First-principles data

K2PbZnAs2 (P-6m2), at the lattice parameters of K2HgZnAs2
functional: DFT (LDA)
remark: doubtful
electronic density of states near the Fermi level (within about 0.2 eV): 0.287 states/eV per atom

alpha-Sn (Fd-3m)
functional: DFT-r2SCAN
electronic density of states near the Fermi level (within about 0.2 eV): 0.023 states/eV per atom

TaReS2Se2 (P3m1)
functional: DFT (LDA)
electronic density of states near the Fermi level (within about 0.2 eV): 0.787 states/eV per atom
largest local magnetic moment (spin contribution): 0.001 μ_B

IrCoNiSi6 (P3m1), at a pressure of 4.5 GPa
functional: SCAN
electronic density of states near the Fermi level (within about 0.2 eV): 0.218 states/eV per atom